Compound  System  Functional  Remark  Mean initial-state O 1s core-level shift (CLS) in binding energy vs. the same atoms without the defect [eV]
melt-quenched amorphous InGaZnO4 (quench rate 3 K/ps)  12 O atoms (those within 4 Å of the defect) at an O vacancy (charge 0; the missing O was bonded to 1 In, 1 Ga and 2 Zn; nearest metals Ga at 1.6 Å, Zn at 1.9 Å, Zn at 2.5 Å, In at 2.5 Å and Ga at 3.5 Å)  r2SCAN meta-GGA  not checked against measurements; a learned potential made the glass  -0.02